Simulation summary

GGA-PBEsol gives rock-salt CaTe (Fm-3m) a Poisson's ratio (Hill) of 0.241, a longitudinal wave velocity of the polycrystalline aggregate of 4.085 km s⁻¹, a polycrystalline shear wave velocity of 2.385 km s⁻¹ and a Debye temperature from elastic constants of 250.0 K.
r²SCAN predicts that Mg6NiPtPd4 (I4/mmm, #139) (remark: without LO-TO splitting) has a highest-frequency Γ mode without LO–TO splitting of 328 cm-1.